Formula	Case	Theory	Remark	Infrared intensity I_⊥ (per cell, field perpendicular to the surface plane) [km/mol]
Q³ α-cristobalite SiO2(101) surface (4.9 SiOH nm⁻²)	band of the Si-O stretch of OH bonded to Si (mixed with the motion of the slab's own bonds; bend of OH bonded to Si; 7 modes per cell) at the reacting site before the step Hf-O-H* + HfCl4 → Hf-O-HfCl3* + HCl (earlier: HfCl4 binds at O-H and loses Cl as HCl, then H2O replaces the grafted group's Cl with OH, releasing HCl (three times)), 1.6 nm² surface cell	r2SCAN+rVV10	not checked against measurements	430